Calculated properties

[PBEsol] TiTlLiF6 (P312, #149), +3% (0001) biaxial strain: E(ε) − E(0) = 3.606 meV/atom, mean in-plane normal stress in the tension-positive convention = 1.509 GPa
[PET-OMat-S (machine-learned potential)] Li2HCl (R-3m), +1% biaxial strain in the (0001) plane: E(ε) − E(0) = 0.627 meV/atom, mean in-plane normal stress in the tension-positive convention = 0.760 GPa
[MACE-MPA-0 (machine-learned potential)] Sn2Rh (I4/mcm, #140), ε_biax = +2% in the (110) plane, all other strains zero: E(ε) − E(0) = 11.92 meV/atom, mean in-plane normal stress in the tension-positive convention = 4.457 GPa
[MACE-MPA-0 (machine-learned potential)] Ta4Co7Ag (R-3m), -3% uniaxial strain along [1-100], other dimensions held: E(ε) − E(0) = 13.73 meV/atom, σ (uniaxial, tension positive) = -11.39 GPa
[r²SCAN] Ti5Al (Cmmm), +1.6% biaxial strain in the (001) plane, other dimensions held: E(ε) − E(0) = 5.393 meV/atom, mean in-plane normal stress in the tension-positive convention = 3.850 GPa
[PBEsol] In3S4 (Fd-3m, #227), -2% (001) biaxial strain (remark: doubtful): E(ε) − E(0) = 2.946 meV/atom
[TPSS] CdHgSSe (P3m1), -1.6% biaxial strain in the (0001) plane: E(ε) − E(0) = 3.599 meV/atom, mean in-plane normal stress in the tension-positive convention = -1.257 GPa
[MACE-MPA-0 (machine-learned potential)] InS (Pnnm, #58), +3.38% [010]/[100] shear strain: E(ε) − E(0) = 1.891 meV/atom, shearing stress = 0.718 GPa
[PET-OMat-S (machine-learned potential)] AuAgPt6 (P4/mmm, #123), ε_biax = +3% in the (001) plane, all other strains zero: E(ε) − E(0) = 34.56 meV/atom, mean in-plane normal stress in the tension-positive convention = 10.61 GPa
[PET-MAD-S 1.6 (machine-learned potential)] Mo3NbHf2 (R-3m, #166), -1% (0001) biaxial strain: E(ε) − E(0) = 3.750 meV/atom, mean in-plane normal stress in the tension-positive convention = -3.264 GPa
[MACE-MPA-0 (machine-learned potential)] RuTa3 (P4/mmm, #123), +1.5% (001) biaxial strain: E(ε) − E(0) = 10.39 meV/atom, mean in-plane normal stress in the tension-positive convention = 6.420 GPa
[PBEsol] Pb6SSe4Te (P3m1, #156), -1.2% (0001) biaxial strain: E(ε) − E(0) = 1.935 meV/atom, mean in-plane normal stress in the tension-positive convention = -0.885 GPa
[r²SCAN] In3Cu2Ti3 (P-62m, #189), +1.6% (0001) biaxial strain (remark: doubtful): E(ε) − E(0) = 4.762 meV/atom, mean in-plane normal stress in the tension-positive convention = 2.645 GPa
[PET-OMAD-S (machine-learned potential)] orthorhombic KCNS, [100] axis strained uniaxially by +3%: E(ε) − E(0) = 1.006 meV/atom, σ (uniaxial, tension positive) = 0.514 GPa
[BLYP] Pb3MgS3Se (R3m, #160), +4.5% (0001) biaxial strain: E(ε) − E(0) = 25.74 meV/atom, mean in-plane normal stress in the tension-positive convention = 3.176 GPa
[SOGGA11] Mg3BN3 (P4/mmm, #123), +0.75% (100) biaxial strain: E(ε) − E(0) = 1.037 meV/atom, mean in-plane normal stress in the tension-positive convention = 2.239 GPa